Computed values

| crystal | space group | system | functional | remark | result |
|---|---|---|---|---|---|
| Nb2SiSTe | P3m1 | - | MS2 | - | near-Fermi-level density of states (DOS, window half-width ≈ 0.2 eV) 0.335 states/eV per atom |
| Pb4CdSnS6 | P2/m | - | DFT (PBEsol) | - | formation energy -0.53 eV atom⁻¹ |
| Y3SiN | Pm-3m | - | DFT (PBEsol) | - | bulk modulus 103 GPa |
| B6PBi3Sb2 | P3m1 | - | PET-OMat-S (machine-learned potential) | - | V/N 18.6 Å3/atom |
| AsInS2 | R3m | - | DFT (PBEsol) | doubtful | average electronic part of the relative permittivity 24.38; long-wavelength refractive index n∞ averaged over polarisation directions 4.937 |
| InGaNSb | P3m1 | at 12 GPa | DFT (r2SCAN) | - | lattice parameter a 3.207 Å; length of lattice vector c 15.92 Å; crystallographic density Dx 7.503 g/cc; average nearest-neighbor distance 2.264 Å; shortest bond length from Ga to its first coordination sphere 1.874 Å; maximum distance from Ga to its first-shell neighbors 1.959 Å |
| Sr3Fe2O5 | Cmmm | - | DFT (r2SCAN) | - | formation energy -2.33 eV atom⁻¹ |
| TlPbSbBr6 | P312 | - | DFT (r2SCAN) | - | formation energy -0.99 eV atom⁻¹ |
| NiPt3 | P4/nmm | on the lattice of IrPt3 | DFT (r2SCAN) | - | magnetic moment per atom 0.44 μB per atom |
| SiP2O7 | P6_3/m | (0001) plane strained biaxially by -2% | WC | - | computed smallest direct gap 6.191 eV |
| InF3 | Pm-3m | - | DFT (PBEsol) | - | static relative permittivity 6.0 |
| Mn2CoPdNi2 | P4/mmm | at 4 GPa | DFT (r2SCAN) | - | V/N 12.4 Å3/atom |
| C13H10N4S5 | C2 | at 0.5 GPa | rVV10 | - | lowest optical-branch frequency at the BZ center (negative for an imaginary mode) -29.27 cm⁻¹ |
| ferroelectric thiourea (CH4N2S) | - | - | HSE06+D3 | doubtful | hole conductivity effective mass (directional harmonic mean) 1.550 m_e |
| Ba2GaAgO4 | P4/mmm | - | hybrid DFT (HSE06) | - | elastic stiffness constant C33 142.5 GPa; elastic stiffness constant C44 22.17 GPa; Hill-averaged Poisson ratio 0.327; isotropic aggregate VP 4.701 km s⁻¹; polycrystalline shear wave velocity 2.386 km s⁻¹; elastic Debye temperature θD 312.9 K |
| Ag3TeSe4 | Cmmm | +1% uniaxial strain along [001] | DFT (LDA) | - | computed band gap 0.00 eV |